Calculated properties

When an N atom (bonded to 2 Ni and 3 Al of the surface) of reacted NF3 (split into N (on Al and Ni) and 3 × F (on Al)) on bare (110) face of NiAl (1.08 nm⁻² coverage) is calculated with r2SCAN+rVV10 (remark: other products may be lower), the length of the N-Ni bond to the substrate is 1.86 Å, the minimum adsorbate–substrate bond length d(N–Al) is 1.91 Å, the maximum N–Al bond distance to the substrate is 2.05 Å and the z − z(top heavy atom of the adsorbate-free surface) is 0.1 Å.